- CoGa3 in P42/mnm, (100) surface, 12.4 Å film: MS2 computed band gap E_g 0.00 eV; vs experiment: bulk CoGa3 (tetragonal, P42/mnm): band gap = 0 eV (a metal, no gap)
- KScTi2O6 in C2/c, (001) surface, 5.9 Å film: WC (remark: doubtful: it includes the strain energy of another functional's geometry) specific surface energy 0.49 J m-2
- (010)-oriented Sr3Mg2Au3Sn surface in Amm2, no. 38, 6.7 Å film: DFT-PBEsol DOS near E_F (about ±0.2 eV) 0.568 states/eV per atom
- Hf2PdS6 in P-1: MS1 (remark: doubtful) direction-averaged hole mass m_h (harmonic mean) 1.216 m₀
- (110)-oriented Nb5Cu surface in P4/mmm, no. 123, 7.0 Å film: DFT-r2SCAN specific surface energy 2.30 J m-2
- YScNb3C4 in Cm, no. 8: DFT-r2SCAN computed band gap E_g 0.00 eV
- fergusonite LuNbO4, Gd-for-Lu substitution, 1 in 4: MACE-MPA-0 (machine-learned potential) ΔE_sub 0.42 eV
- B2 Mo0.5W0.5, Pb-for-Mo substitution, 25% Pb: DFT-r2SCAN DOS near E_F (about ±0.4 eV) 0.822 states/eV per atom
- Ba2CN2I2 in C2/m, (010) surface, 11.9 Å film: HISS (remark: doubtful: it includes the strain energy of another functional's geometry) specific surface energy 0.26 J m-2
- ZnIn2Se4 in P-42m, no. 111: PET-OMat-S (machine-learned potential) formation energy -0.60 eV per atom
- FeTa2O6 in C2/m, no. 12: DFT-PBEsol computed band gap E_g 0.00 eV
- Hf2TiSe2Te4, neutral Hf monovacancy in a sheet, 27-atom cell: DFT-PBEsol (remark: doubtful) work function φ 4.85 eV
- Ta2Nb4CN5 in P-6m2, no. 187, Sb-for-N substitution (site 1 of 3), 1 in 20: r²SCAN+D3(BJ) ΔE_sub 9.97 eV
- KLuW2O8 in C2/c, no. 15: AM05 computed max. energy gap near E_F 3.507 eV, computed energy gap between occupied and unoccupied states 3.507 eV
- Ti2Ni2Ag in P4/mbm, no. 127, Ta-for-Ti substitution, 1 in 12: DFT-HSE06 ΔE_sub 0.68 eV
- (10-10)-oriented Pb4S2SeTe surface in R-3m, no. 166, 6.2 Å film: SOGGA (remark: doubtful: it includes the strain energy of another functional's geometry) specific surface energy 0.45 J m-2